Calculated properties

[DFT-PBEsol] Fe5CoPd2Ni2 (P4/mmm), +1% biaxial strain in the (001) plane: calculated VBM–CBM gap = 0.00 eV
[evGW@r2SCAN] tetragonal CS2 (P4_2/mnm, No. 136): calculated VBM–CBM gap = 6.15 eV
[DFT-HSE06] monoclinic La2MnIr2 (C2/m, No. 12): density of states within about 0.4 eV of the Fermi energy = 0.549 states/eV per atom, maximum local spin moment = 3.998 μ_B
[DFT-HSE06] VCuTe2 (P21/m), spins 90° spiral: calculated VBM–CBM gap = 0.00 eV
[DFT (LDA)] rhombohedral K5H4Br (R-3m, No. 166) (remark: doubtful): electron band mass = 0.56 m₀
[rev-vdW-DF2] monoclinic In2Ga4TeS3Se2 (Cm, No. 8): average volume per atom = 25.9 Å3/atom
[WC] rhombohedral RbYIn2Cl6 (R3, No. 146) (remark: doubtful: it includes the strain energy of another functional's geometry): formation energy from the elements = -1.66 eV/atom
[DD-RSH-CAM] hexagonal LuAgO2 (P6_3/mmc, No. 194), shear strain of +1.12% between the [0001] and [1-100] directions: calculated Eg^dir = 4.956 eV